Calculated properties

compound	symmetry	system	theory	remark	result
diamond cubic Si	Fd-3m	interstitial Mo, neutral	r2SCAN + T-matrix and Boltzmann transport	this method missed its lab check	lattice thermal conductivity κL (300 K, 1e17 defects/cm³) 164 W m-1 K-1; κL at room temperature with 1 × 10¹⁸ defects/cm³ 161 W m-1 K-1; κ_lat(300 K) at a defect concentration of 1×10¹⁹ cm⁻³ 134 W m-1 K-1; kph (300 K, defect conc. 1e20 cm⁻³) 68.6 W m-1 K-1
Ge	-	substitutional sulfur (SGe), neutral charge state	r2SCAN + T-matrix and Boltzmann transport	this method missed its lab check; rough, as its electronic state depends on the k-points; sensitive to a small gap between the defect's levels	lattice thermal conductivity κL (300 K, 1e17 defects/cm³) 60.3 W m-1 K-1; κL at room temperature with 1 × 10¹⁸ defects/cm³ 59.4 W m-1 K-1; κ_lat(300 K) at a defect concentration of 1×10¹⁹ cm⁻³ 53.0 W m-1 K-1; kph (300 K, defect conc. 1e20 cm⁻³) 32.5 W m-1 K-1; lattice thermal conductivity (LTC) with 1 × 10^21 defects/cm^3 at room temperature 11.5 W m-1 K-1
β-SiC	-	silicon-site beryllium (BeSi), N_defect = 1e20 cm^-3, charge state -2, free-carrier scattering omitted	HSE06 (partly with r2SCAN force constants) + T-matrix and Boltzmann transport	the same calculation in r2SCAN missed its lab check on dopants that give free carriers; the change in the bonds probably reaches beyond the atoms calculated	κL (300 K, defect mass perturbation only) 442 W m-1 K-1
wurtzite AlN	P63mc	Li on Al's site, charge -2, no free-carrier scattering, 1e20 defects/cm³, averaged over directions	HSE06 (partly with r2SCAN force constants) + T-matrix and Boltzmann transport	the same calculation in r2SCAN missed its lab check on dopants that give free carriers	κL (300 K, defect mass perturbation only) 282 W m-1 K-1
monoclinic Ga2O3	-	gallium-site indium (InGa), Ga(oct) site, charge state 0, [defect] = 1 × 10²⁰ cm⁻³, directional average	PBEsol (partly with r2SCAN force constants) + T-matrix and Boltzmann transport	the same calculation in r2SCAN missed its lab check	κph at room temperature for a 20 nm phonon-boundary scattering length 5.44 W m-1 K-1; κph at room temperature for a 100 nm phonon-boundary scattering length 8.62 W m-1 K-1; κph at room temperature for a 1000 nm phonon-boundary scattering length 12.8 W m-1 K-1
C	Fd-3m	substitutional calcium (CaC), q = -2, without phonon-carrier scattering	PBEsol (partly with r2SCAN force constants) + T-matrix and Boltzmann transport	the same calculation in r2SCAN missed its lab check on dopants that give free carriers; from a small supercell, whose images affect the defect strongly	lattice thermal conductivity κL (300 K, 1e17 defects/cm³) 2300 W m-1 K-1; κL at room temperature with 1 × 10¹⁸ defects/cm³ 2170 W m-1 K-1; κ_lat(300 K) at a defect concentration of 1×10¹⁹ cm⁻³ 1480 W m-1 K-1; kph (300 K, defect conc. 1e20 cm⁻³) 462 W m-1 K-1
GaP	-	phosphorus-site boron (BP), N_defect = 1e20 cm^-3, charge state -2, free-carrier scattering omitted	HSE06 (partly with r2SCAN force constants) + T-matrix and Boltzmann transport	the same calculation in r2SCAN missed its lab check on dopants that give free carriers; the defect's scattering is probably a little low	κph at room temperature for a 20 nm phonon-boundary scattering length 7.36 W m-1 K-1; κph at room temperature for a 100 nm phonon-boundary scattering length 18.8 W m-1 K-1; κph at room temperature for a 1000 nm phonon-boundary scattering length 48.0 W m-1 K-1
cubic BN	-	nitrogen-site carbon (CN), N_defect = 1e20 cm^-3, charge state -1, free-carrier scattering omitted	HSE06 (partly with r2SCAN force constants) + T-matrix and Boltzmann transport	the same calculation in r2SCAN missed its lab check on dopants that give free carriers; the defect's scattering is probably a little low	phonon thermal conductivity at room temperature with defect-induced force-constant changes but no mass difference 885 W m-1 K-1
α-BeO	-	beryllium-site boron (BBe), defects of charge +1 at 1×10²⁰ cm⁻³, no scattering by free electrons or holes, mean over crystal directions	PBEsol (partly with r2SCAN force constants) + T-matrix and Boltzmann transport	the same calculation in r2SCAN missed its lab check on dopants that give free carriers; the defect's scattering is probably a little low	κph at room temperature for a 20 nm phonon-boundary scattering length 49.3 W m-1 K-1; κph at room temperature for a 100 nm phonon-boundary scattering length 122 W m-1 K-1; κph at room temperature for a 1000 nm phonon-boundary scattering length 217 W m-1 K-1
beta-Si3N4	-	magnesium at an interstitial site (Mg(i)), charge state +2, free-carrier scattering neglected, directionally averaged	r2SCAN + T-matrix and Boltzmann transport	this method missed its lab check on dopants that give free carriers; the defect's scattering is probably a little low; this method makes the pure crystal's conductivity far too high; rough, as an atom is too loosely held to be harmonic	lattice thermal conductivity κL (300 K, 1e17 defects/cm³) 205 W m-1 K-1; κL at room temperature with 1 × 10¹⁸ defects/cm³ 204 W m-1 K-1; κ_lat(300 K) at a defect concentration of 1×10¹⁹ cm⁻³ 194 W m-1 K-1; kph (300 K, defect conc. 1e20 cm⁻³) 146 W m-1 K-1; lattice thermal conductivity (LTC) with 1 × 10^21 defects/cm^3 at room temperature 61.1 W m-1 K-1
bixbyite In2O3	Ia-3	F on O's site, charge +1, no free-carrier scattering	r2SCAN + T-matrix and Boltzmann transport	this method missed its lab check on dopants that give free carriers; the defect's scattering is probably a little low; the change in the bonds probably reaches beyond the atoms calculated	lattice thermal conductivity κL (300 K, 1e17 defects/cm³) 13.4 W m-1 K-1; κL at room temperature with 1 × 10¹⁸ defects/cm³ 13.4 W m-1 K-1; κ_lat(300 K) at a defect concentration of 1×10¹⁹ cm⁻³ 13.4 W m-1 K-1; kph (300 K, defect conc. 1e20 cm⁻³) 13.1 W m-1 K-1; lattice thermal conductivity (LTC) with 1 × 10^21 defects/cm^3 at room temperature 11.1 W m-1 K-1
cubic BAs	F-43m	boron-site gallium (GaB), neutral defects at 1e20 cm⁻³	PBEsol (partly with r2SCAN force constants) + T-matrix and Boltzmann transport	the same calculation in r2SCAN missed its lab check	κL (300 K, defect mass perturbation only) 247 W m-1 K-1; phonon thermal conductivity at room temperature with defect-induced force-constant changes but no mass difference 246 W m-1 K-1
ZnInGaO4	R3m	zinc-site erbium (ErZn), ordered cell, q = +1, no phonon-electron scattering, n_def = 1e20 cm⁻³, isotropic average	HSE06 (partly with r2SCAN force constants) + T-matrix and Boltzmann transport	the same calculation in r2SCAN missed its lab check on dopants that give free carriers; the real, disordered material conducts heat much less well	κL (300 K, defect mass perturbation only) 20.3 W m-1 K-1
wurtzite InN	P63mc	Sn on In's site, charge +1, no free-carrier scattering, 1e20 defects/cm³, averaged over directions	PBEsol (partly with r2SCAN force constants) + T-matrix and Boltzmann transport	the same calculation in r2SCAN missed its lab check on dopants that give free carriers; the defect's scattering is probably a little low; the host's gap nearly or wholly closes in this functional	phonon thermal conductivity at room temperature with defect-induced force-constant changes but no mass difference 92.4 W m-1 K-1
ZnO	-	oxygen-site selenium (SeO), neutral defects at 1e20 cm⁻³	r2SCAN + T-matrix and Boltzmann transport	this method missed its lab check	κ_lat perpendicular to c at room temperature 30.1 W m-1 K-1; κph(300 K) along c 34.3 W m-1 K-1
InAs	-	indium-site carbon (CIn), q = +1, without phonon-carrier scattering	r2SCAN + T-matrix and Boltzmann transport	this method missed its lab check on dopants that give free carriers; the defect's scattering is probably a little low; the host's gap nearly or wholly closes in this functional	lattice thermal conductivity κL (300 K, 1e17 defects/cm³) 24.1 W m-1 K-1; κL at room temperature with 1 × 10¹⁸ defects/cm³ 23.9 W m-1 K-1; κ_lat(300 K) at a defect concentration of 1×10¹⁹ cm⁻³ 22.0 W m-1 K-1; kph (300 K, defect conc. 1e20 cm⁻³) 14.7 W m-1 K-1; lattice thermal conductivity (LTC) with 1 × 10^21 defects/cm^3 at room temperature 6.66 W m-1 K-1